Calculated properties

formula & space group & case & functional & remark & mean electron mass [electron masses] \\
\hline
rhombohedral In₃GaO₆ & #146 & under biaxial strain of -2.4% in the (0001) plane, other dimensions fixed & PBEsol & - & 0.19 \\
tetragonal Pb₃ZrTi₂O₉ & #99 & uniaxially strained by -0.5% along [001] & PW91 & - & 0.79 \\
rhombohedral InGa₃Al₂P₆ & #146 & uniaxially strained by -0.5% along [11̄00] & PBEsol & - & 0.14 \\
monoclinic HfSn₃S₈ & #12 & +1.5% (100) biaxial strain & PBE+D3(BJ) & - & 0.48 \\
cubic Al₄SbAs₃ & #215 & - & PBE & - & 0.13 \\
monoclinic ScCu₂InO₄ & #12 & - & LDA & - & 0.49 \\
tetragonal MgHgBr₄ & #115 & - & PBE+D3 & - & 0.43 \\
cubic SrSnO₃ & - & - & LDA & - & 0.19 \\
trigonal Cd₃HgZn₂Te₆ & #156 & pressurized to 1.5 GPa & BLYP & - & 0.05 \\
triclinic Zr₂Br₅Cl₃ & #1 & under biaxial strain of +2.4% in the (010) plane, other dimensions fixed & GLLB-SC & doubtful & 4.18 \\
orthorhombic LiH₂OCl & #63 & +1.5% (100) biaxial strain & r2SCAN & - & 0.47 \\
rhombohedral Mg₂TiSiO₆ & #146 & uniaxial ε_[11̄00] = -3%, ε⊥ = 0 & RPBE & - & 2.25 \\